{"formula": "tetragonal WTeO₆", "sg": "P4mm", "xc": "PBE", "mean NN distance [Å]": 1.874}
{"formula": "rhombohedral Ga₂O₃", "sg": "R3m", "experiment": "Ga2O3 (C2/m): electronic permittivity 3.7 (from n squared); Ga2O3 (β, C2/m): refractive index 1.95 (at 589 nm)", "xc": "PBEsol", "lowest optical-branch frequency at the BZ center (negative for an imaginary mode) [cm-1]": 124.5, "ε∞ (isotropic average)": 4.375, "zero-frequency electronic refractive index (directional average)": 2.092}